DFT results

## Zr₂HfWN₄ in C2/m
SevenNet-l3i5 (machine-learned potential) results
lowest optical phonon at the zone centre (negative if imaginary): -85.73 cm⁻¹

## AgCuCdSiS₄ in I4̄
AM05 results
calculated smallest direct gap: 0.927 eV

## CsPbInCl₆ in P312
HSE results
volume: 38 Å³/atom

## Ca₂SbI in P3m1
SCAN results
calculated band gap: 1.9 eV